Simulation summary

Co substituting for Ni at the Σ7 (321)[-111] symmetric tilt grain boundary in CsCl-type NiAl, 1.09 solute atoms per nm² | r²SCAN | nearest-neighbour Co–Al spacing (minimum) 2.39 Å | nearest-neighbour Co–Ni spacing (minimum) 2.79 Å | Bader charge on the cobalt solute -2.11 e | expansion normal to the boundary relative to the clean boundary 0.01 Å